Computed values

SnZn4Se5 [No. 44]
functional: DD-RSH-CAM+SOC
theoretical electronic band gap: 1.59 eV

CaLiLuIn [No. 216]
functional: PBEsol
average volume per atom: 25.2 Å³/atom